Calculated properties

compound, space group, case, functional, remark, magnetic moment [μB per atom]
TiMn2Se6 (titanium manganese selenide), P-3m1, 4 GPa, r²SCAN+rVV10, -, 0.7
Na2ScTiO4 (sodium scandium titanium oxide), P2/m, "(001) biaxial strain, ε_∥ = +2.4%, ε_⊥ = 0", HSE06, -, 0.1
Ti3MoSe6 (titanium molybdenum selenide), R-3, -, HSE06, doubtful, 0.0
Sr2Fe3O5 (strontium iron oxide), Immm, constrained to the Sr2Cu3O5 lattice, GGA-PBEsol, -, 1.1
CrRh4, I4/m, -2% biaxial strain in the (001) plane, GGA-PBEsol, -, 0.2
PrLuSe3 (praseodymium lutetium selenide), Cmcm, -, HSE06, -, 0.4
Nb4V4Ru4Al3Ga, P-43m, -, revTPSS, -, 0.7
PdFeOTe, Pmmn, +−+− spin arrangement, HSE06, -, 0.0
Ru2CoSi (ruthenium cobalt silicide), F-43m, -, optB88-vdW, -, 0.6
CsFeSb, P4/nmm, at 2 GPa, mBEEF, -, 0.0
Mn-Co-Mg compound Mn2CoMg, F-43m, -, r²SCAN, not the ground state, 2.2
Mn5B2 (manganese boride), C2/c, "+3% [010] uniaxial strain, lateral dimensions fixed", GGA-PBEsol, -, 0.3